When interstitial N in MgO [Fm-3m] (in the growth that favours it most, with chemical potentials relative to the elements of -1.03 eV for N) is calculated with r2SCAN with HSE06 band edges (remark: a lower state may be missing; the guest may have taken a host atom's site; an unsure finite-size correction; not checked against measurements), the defect formation energy at the valence band maximum (q = -3) is 24.29 eV.

We ran PBEsol ΔSCF on r2SCAN geometries on a Ti atom (bonded to 1 O at 1.96 Å and 5 N at 2.07 to 2.16 Å; 2.0 Å from the defect's centre; in the electrode's outer plane) at an O vacancy (2.0 Å into the monoclinic HfO2(010) from the electrode's outer plane) in a stack of monoclinic HfO2(010) between TiN(001) electrodes with 3.7 more O per nm² (remark: atoms' shifts narrowly missed their lab check; one small model of the interface; includes a wider rearrangement of the stack; atoms move off their sites; the defect has rebonded away from its first site) and found that its Ti 2p3/2 CEBE (zero at EF, scale calibrated to one measured line) is 455.88 eV, its shift in the titanium 2p binding energy from its average in the interior of the electrode in the structure without the defect is 0.45 eV, its Ti 2p core-level shift in the initial-state approximation, relative to the average for atoms inside the electrode in the absence of the defect is 0.41 eV and its final-state (FS) part of the titanium 2p photoemission shift from the average line inside the electrode before the defect is introduced is 0.04 eV.

We ran HSE06 on nitrogen in an interstitial position in 2H-tungsten diselenide [P6₃/mmc, hexagonal] (atoms exchanged with reservoirs of the pure elements) (remark: not converged with the cell's size; a lower state may be missing; not checked against measurements) and found that its defect formation energy at the valence band maximum (q = +1) is 2.80 eV.

When the Cl-for-O substitution in amorphous In-Zn oxide with 2 In to every 1 Zn (EF = EC, relative to ½Cl₂ and ½O₂, O site bonded in the pristine host to In at 2.11, 2.14 and 2.16 Å and Zn at 2.39 Å) is calculated with r2SCAN (remark: a learned potential made the glass; not checked against measurements; one site in one model), the defect formation energy, q = +1 is 0.90 eV.

When the aqueous cleavage of the Si-O bond of Si(NHSiH3)(OSiH3)(OH)-OSiH3 (a cluster model of silicon oxynitride) by water (helped by H3PO4) (3 further explicit waters, etchant at 1 mol/L, an alternative to the lowest path found, associative path) is calculated with PBE0-D3(BJ)/SMD//B3LYP-D4 (remark: this method missed its lab check), the overall free-energy barrier ΔG‡ (25 °C, largest climb from the reactants or any earlier minimum) is 84.2 kJ/mol.

When the gas-phase DI channel e⁻ + Al(SiH₃)Cl₂ → 2e⁻ + Al(SiH₃)Cl⁺ + Cl is calculated with CCSD(T)//ωB97X-D3(BJ) (remark: not checked against measurements), the thermochemical threshold Eth(0 K) is 11.80 eV.

We ran r2SCAN ΔSCF on r2SCAN+rVV10 geometries on a surface Si atom (bonded to Cl and 2 Si, and to N of the adsorbate; 1.5 Å below the adsorbate-free surface's top heavy atom) beside reacted NF3 (split into N (on Si) and 3 × F (on Si)) on Cl–Si(100)(2×1) with one Si–Cl bond per dimer atom (areal coverage of 0.85 per square nanometer) (remark: other products may be lower) and found that its Si 2p3/2 binding energy (referenced to the vacuum level of the adsorbate-free surface, calibrated to one measured line) is 105.77 eV, its Si 2p3/2 binding energy shift relative to the substrate peak is 0.84 eV, its Si 2p3/2 core-level shift excluding final-state screening, relative to the same line of the substrate is 0.32 eV and its relaxation contribution to the Si 2p3/2 chemical shift with respect to the substrate peak is 0.52 eV.

We ran LAK on r2SCAN geometries on a Ga atom (bonded to 4 O; 2.83 Å from the defect) at interstitial H (charge -1; as H on metal; nearest metals Ga at 1.6 Å, Zn at 2.0 Å, Ga at 2.8 Å, In at 3.0 Å and Ga at 3.3 Å) in amorphous InGaZnO₄ (a-InGaZnO₄) (remark: such values missed their lab check; a learned potential made the glass; usually not the lowest form at this charge; includes a lasting rearrangement of the glass) and found that its ⁷¹Ga C_Q is -17.2 MHz.

We ran PBE0-D4//rev-vdW-DF2 on gaseous Sn2(OiPr)2Cl2 in the saturated vapor over solid Sn2(OiPr)2Cl2 (crystalline molecular solid, P21/c symmetry, primitive-cell Z = 2) (remark: the same calculation in rev-vdW-DF2 missed its lab check on differences between like compounds; melting and decomposition are ignored; this method overstates metal-organics' vapor pressures, on average over tenfold; the molecule's bonding changes as it leaves the crystal) and found that its mole fraction at the temperature giving a vapor pressure of 1 Torr is 1.

When orthorhombic antipolar Hf₀.₅Zr₀.₅O₂ (space group No. 61, Pbca) containing silicon on 6.25% of its cation sites (+1% biaxial strain relative to the polar phase's (111) plane, lowest-energy orientation for this phase, one Hf₁₅Zr₁₅Si₂O₆₄ SQS cell) is calculated with r2SCAN (remark: not checked against measurements), the pseudocubic short-axis length is 5.054 Å, the length of the middle pseudocubic axis is 5.094 Å and the largest of the three pseudocubic cell lengths is 5.253 Å.

We ran r2SCAN+rVV10 on the reaction O-Zr(C5H5)(NMe2)2* + H → O-Zr(C5H5)(NMe2)(NMeCH2)* + H2 (hydrogen abstraction by a radical; following O-H* + ZrCp(NMe2)3 → O-Zr(C5H5)(NMe2)2* + HNMe2; the grafted Zr is bonded to one O of the surface) on low-cristobalite SiO₂(101) carrying 4.9 single (Q³) SiOH groups per 100 Å² (simulation box cross-sectional area: 1.63 nm2) (remark: no other adsorption site was searched) and found that its ZPE(adsorbed pre-reaction complex) − ZPE(separated reactants) is 0.01 eV.

When the reaction RuOF4* → RuF4* + O* on Ru(0001) is calculated with optB88-vdW//rev-vdW-DF2 (remark: the same calculation in rev-vdW-DF2 missed its lab check; the saddle has no imaginary mode on a rigid slab), the activation energy from the adsorbed reactant is 0.05 eV and the transition-state energy referenced to the vapour-phase reactant is -4.64 eV.

When a substrate-free ZrO₂ film 3 cation layers thick, cut parallel to the (101) plane of the tetragonal P42/nmc crystal (indices in the a, b, c = 3.6, 3.6, 5.2 Å setting, adsorbate-free) is calculated with r2SCAN+rVV10 (remark: not checked against measurements), the surface energy (mean of both faces) is 1.45 J/m², the E_rel (reference: bulk monoclinic P21/c) is 745.5 meV per cation, the relative energy of the parent bulk polymorph, referenced to bulk monoclinic P21/c is 60.9 meV per cation and the magnitude of the vacuum-level offset between the two faces is 0.00 eV.

When a C atom (bonded to 2 H, C and S) of intact adsorbed HexSH on bare TiN(100) surface (areal coverage of 0.86 per square nanometer) is calculated with r2SCAN on r2SCAN+rVV10 geometries (remark: the hole is probably overscreened in this small cell), the Bader charge of C with the core hole (hole charge included) is -1.08 e and the adsorbate Bader electron gain in the core-hole state (overstates charge transfer) is 0.81.

When Mo on Mg's site in rutile MgF2 [P42/mnm] is calculated with DD-RSH-CAM (remark: less sure for a partly filled d or f shell; the carriers may be the host's own; a charge may not be stable; the host's gap may be too wide), the transition level (+4/+3) above Ev is 1.84 eV, the transition level (+4/+3) below Ec is 12.37 eV, the triple donor level (+3/+2) above Ev is 3.22 eV and the triple donor level (+3/+2) below Ec is 10.98 eV.

When perovskite BaTiO3 with 1 Ba vacancy and 1 O vacancy in 8 formula units (lowest arrangement found, stress-free, space group Cm, pseudocubic axes a ≤ b ≤ c) is calculated with PBEsol (remark: not checked against measurements; the cell is polar, so this may be a frozen ferroelectric's response; includes local shifts around the defects), the point-charge polarization with formal ionic charges is 17.8 μC/cm2.

We ran PBE0-D3(BJ)//ωB97X-D3(BJ) on the gas-phase ion-pair formation e⁻ + InF3(SMe2) → InF2(SMe2)⁺ + F⁻ + e⁻ (remark: not checked against measurements) and found that its thermochemical threshold Eth(0 K) is 8.55 eV.

We ran scalar-relativistic r2SCAN on an isolated pair of neutral Cs and Re atoms (lowest electronic state found, the interaction energy over the bare nuclei's repulsion) (remark: not checked against measurements; lacks spin-orbit coupling, which matters here) and found that its screening function of the repulsive pair potential at 1.2 Å is 0.00280, its screening function of the repulsive pair potential at 1.3 Å is 0.00200, its screening function of the repulsive pair potential at 1.4 Å is 0.00142, its screening function of the repulsive pair potential at 1.5 Å is 0.00101, its screening function of the repulsive pair potential at 1.6 Å is 0.000711 and its screening function of the repulsive pair potential at 1.8 Å is 0.000334.

When the gas-phase reaction CoCp2 + SiH(NH2)3 → CoHCp + Si(NH2)3(cyclo[CHCHCHCHCH]) (second reactant: a molecular model of a hydride on nitride; surface modeled: silicon nitride) is calculated with PW6B95-D3(BJ)//ωB97X-D3(BJ) (remark: not checked against measurements), the molar reaction enthalpy ΔrH at T = 298 K is 151.9 kJ/mol.

We ran rev-vdW-DF2 on solid C8H12Ge (SMILES C=[CH][Ge]([CH]=C)([CH]=C)[CH]=C) (molecular crystal, space group Pbca, 8 formula units per primitive cell, hypothetical packing copied from the Si analogue) (remark: this method missed its lab check on differences between like compounds; this functional's sublimation energies depend on the pseudopotentials) and found that its static-lattice sublimation energy is 68.1 kJ/mol, its estimated sublimation enthalpy ΔH_sub at 298 K (static ΔE_sub − 2RT) is 63.1 kJ/mol, its static sublimation energy without molecular relaxation is 70.0 kJ/mol and its negative of the intramolecular strain energy in the crystal is -1.9 kJ/mol.

When the bond-breaking step that turns adsorbed SiHCH₂CHCH₂ into adsorbed SiCH₂CHCH₂ plus hydrogen adatom on Co/Si-terminated CoSi₂(110) is calculated with harmonic transition-state theory on rev-vdW-DF2 (remark: this method missed its lab check on barriers; the saddle has no imaginary mode on a rigid slab), the log10 of the reverse rate constant in s⁻¹ at 300 °C, per site at unit coverages is 9.0.

When aqueous-phase Ge–Si bond scission by HF + H₃O⁺ in the SiGe model cluster Ge(SiH₃)(OH)₂-SiH₃ (associative route in 1 M pre-associated etchant with 3 extra explicit solvent waters) is calculated with ωB97M-V/SMD//B3LYP-D4 (remark: this method missed its lab check; ωB97M-V's barriers for Ge and SiGe are far above those from measured etch rates), the overall free-energy barrier ΔG‡ (25 °C, largest climb from the reactants or any earlier minimum) is 161.9 kJ/mol and the log10 of the per-bond transition state theory rate in s⁻¹ at 25 °C with 1 M preformed etchant complex is -15.6.

We ran RPBE//r2SCAN+rVV10 on the etch step *HfCl + HCl(g) → *HfCl-Cl + H (on 1 O) (HCl splitting its H-Cl bond; once the site has reacted with 1 HCl) on pristine monoclinic HfO₂(001) (periodic surface cell, 1.06 nm² in area) (remark: not checked against measurements; other bonds change too; the surface is metastable, as it has a lower form) and found that its reaction energy of the same dissociation from separated reactants to the lowest-energy product found (bonding may differ from the equation) is -0.32 eV.

We ran r2SCAN+rVV10 on a freestanding Hf₀.₅Zr₀.₅O₂ membrane with (101) faces and 8 cation layers, derived from the polar oIII polymorph (Pca2_1) (polar axis c, Hf and Zr in alternate planes, at -1.5% biaxial strain, bare, faces named by its polarization as cut) (remark: not checked against measurements; the film left that phase as it relaxed, and what it became depends on the search) and found that its average M–O_2c bond length on the positive polar face is 2.02 Å, its mean Bader charge of 2-coordinate oxygen at the positively polarised face is -1.26 e, its average M–O_3c bond length on the positive polar face is 2.10 Å and its mean Bader charge of 3-coordinate oxygen at the positively polarised face is -1.31 e.